crystal & space group & system & theory & remark & result & experiment \\
\hline
cubic Co1 Fe1 & Pm-3m, no. 221 & -1% axial strain in the [111] direction & WC & - & DOS within ~0.2 eV of EF 0.751 states/eV per atom; spin polarization P close to the Fermi level -63.99 %; maximum local spin moment 2.701 Bohr magnetons & unstrained Co1 Fe1 (ordered CsCl type, Pm-3m): ordered moment 3.05 μB (for Fe, approximate) \\
K2NiF4-type Sr2CrO4 & - & - & WC & - & DOS within ~0.2 eV of EF 0.396 states/eV per atom; spin polarization P close to the Fermi level 95.85 %; maximum local spin moment 1.692 Bohr magnetons & - \\
orthorhombic Co7 Ni1 & Pmm2, no. 25 & (001)-plane biaxial strain: -0.75% & r2SCAN & - & DOS within ~0.2 eV of EF 0.764 states/eV per atom; spin polarization P close to the Fermi level -68.53 %; maximum local spin moment 1.831 Bohr magnetons; energy difference ΔE with respect to the unstrained lattice 1.321 meV atom⁻¹; mean in-plane stress σ∥ (positive = tensile) -2.851 GPa & - \\
epsilon-Ti2N & P4_2/mnm, no. 136 & (001)-plane biaxial strain: +0.5% & PBE & - & DOS within ~0.2 eV of EF 0.497 states/eV per atom; energy difference ΔE with respect to the unstrained lattice 0.789 meV atom⁻¹; mean in-plane stress σ∥ (positive = tensile) 2.160 GPa & - \\
monoclinic Ag2 La1 Na1 Zn2 & Cm, no. 8 & ε = +1.6% along [010], all other strain components zero & PBEsol & - & DOS within ~0.2 eV of EF 0.602 states/eV per atom; energy difference ΔE with respect to the unstrained lattice 1.289 meV atom⁻¹; applied uniaxial stress (σ > 0 for tension) 1.516 GPa & - \\
face-centered cubic Nb & - & - & r2SCAN & - & DOS within ~0.2 eV of EF 1.345 states/eV per atom; average band velocity magnitude at EF 5.376 10⁵ m/s & - \\
hexagonal Mo1 S4 Ti1 & P-6m2, no. 187 & - & rSCAN & doubtful & DOS within ~0.2 eV of EF 0.144 states/eV per atom & - \\
orthorhombic Sc1 Si2 V1 & Pmc2_1, no. 26 & +3% axial strain in the [001] direction & WC & - & DOS within ~0.2 eV of EF 0.398 states/eV per atom & - \\
tetragonal Co2 Ni1 Pt1 & I4/mmm, no. 139 & - & LDA (VWN) & - & DOS within ~0.2 eV of EF 1.157 states/eV per atom; average band velocity magnitude at EF 2.957 10⁵ m/s; spin polarization P close to the Fermi level -65.89 %; maximum local spin moment 1.713 Bohr magnetons & - \\
MnCo4Ni3 & P-4m2 & +2% uniaxial strain along [001] & revTPSS & - & DOS within ~0.2 eV of EF 0.982 states/eV per atom; spin polarization P close to the Fermi level -57.10 %; maximum local spin moment 3.132 Bohr magnetons & - \\
orthorhombic Au1 La2 Si3 Sn3 & Amm2, no. 38 & at 1 GPa & vdW-DF-C09 & - & DOS within ~0.2 eV of EF 0.300 states/eV per atom & - \\
monoclinic Ag1 Cu2 Ge1 & Pm, no. 6 & ε = -4.5% along [010], all other strain components zero & RPBE & - & DOS within ~0.2 eV of EF 0.256 states/eV per atom & - \\
HfRuTiN3 & P3m1 & - & PBEsol & - & DOS within ~0.2 eV of EF 0.442 states/eV per atom & - \\
hexagonal N2 Ta1 V1 & P-6m2, no. 187 & at 3 GPa & LDA & - & DOS within ~0.2 eV of EF 0.111 states/eV per atom & - \\
rhombohedral ordered CdS0.5Se0.5 & R-3m, no. 166 & - & PBEsol & doubtful & DOS within ~0.2 eV of EF 0.124 states/eV per atom & - \\
FeB-type HfSi & Pnma & - & SCAN & - & DOS within ~0.2 eV of EF 0.207 states/eV per atom & - \\